Formula & Case & Functional & Remark & Transition level ε(+/0) measured down from the CBM [eV] & Transition level ε(+/0) measured from the VBM [eV] \\
\hline
N_O defect in amorphous InGaZnO$_4$ with a low mass density of 5.24 g cm⁻³ & O site, d(O–Ga) = 1.86, 1.90 Å and d(O–Zn) = 2.03, 2.27 Å in the pristine structure & DD-PBE0 & a learned potential made the glass; not checked against measurements, and a related check on crystals missed; a single hole may be bound too weakly; one site in one model; includes a lasting rearrangement of the glass & 2.15 & 1.58 \\